First-principles data

Be (space group P63/mmc), in shear on (0001) along [2-1-10], other stresses relaxed by r2SCAN meta-GGA (remark: not checked against measurements) → engineering shear strain at peak shear stress 17.5 %
cubic CuZn (space group Pm-3m, #221), pure shear stress on the (112) plane in the [-1-11] direction by RPBE (remark: not checked against measurements; so low a stress is rough, and there may be a later peak; the crystal gives way abruptly) → engineering shear strain at peak shear stress 4.9 %